Simulation summary

ωB97X-D3(BJ) run on the product complex of the gas-phase ligand exchange Mo(CH2CHCH2)4 + AlH3 → MoH(CH2CHCH2)3 + AlH2(CH2CHCH2), singlet finished: Mo-C internuclear distance for the bond broken in going from reactants to products = 4.17 Å, Mo-C Mayer bond order (bond broken by the reaction) = 0.02, Al-H internuclear distance for the bond broken in going from reactants to products = 1.71 Å, Al-H Mayer bond order (bond broken by the reaction) = 0.44, d(Mo–H) for the bond formed by the reaction = 1.78 Å, Mo–H Mayer BO (bond made in the reaction) = 0.50
ωB97X-D3(BJ) run on gas-phase ligand exchange Mo((CH3)3CN)2(N(CH3)2)2 + Al(CH3)3 → Mo((CH3)3CN)2(N(CH3)2)(CH3) + Al(N(CH3)2)(CH3)2 finished: Mo-C bond length in the first product (bond formed by the reaction) = 2.13 Å, Mo–C Mayer bond order in the first product (new bond) = 1.10, Hirshfeld partial charge on the Mo atom of the first product = 0.73 e, Al-N bond length in the second product (bond formed by the reaction) = 1.78 Å, Mayer bond order between the newly bonded Al and N atoms in the second product = 1.14, Hirshfeld charge at the Al center of the second product = 0.57 e
ωB97X-D3(BJ) run on the product complex of the gas-phase silylation MoH2(EtCp)2 + SiH4 → MoH2(EtCp)(SiH3) + EtCpH, singlet; EtCpH: 1-ethylcyclopentadiene finished: Mo-C internuclear distance for the bond broken in going from reactants to products = 2.20 Å, Mo-C Mayer bond order (bond broken by the reaction) = 2.52, H-Si internuclear distance for the bond broken in going from reactants to products = 2.99 Å, H-Si Mayer bond order (bond broken by the reaction) = 0.00, d(Mo–Si) for the bond formed by the reaction = 2.47 Å, Mo–Si Mayer BO (bond made in the reaction) = 0.81